Calculations on a vacancy of O next to a vacancy of O in HfZrO4 (Pc) (on the O site with 2 Hf + 2 Zr neighbours at a mean 2.19 Å and the O site with 2 Hf + 2 Zr neighbours at a mean 2.19 Å, net spin 1 μB at charge -1 and 0 μB at charge -2, in a metastable form at charge -2) with DFT (r2SCAN) (remark: one charge is never the lowest (negative U); the host also self-traps holes; such energies were too low in their lab check) yield a vertical optical emission energy, defect to valence band, charge -2 before capture of 3.72 eV.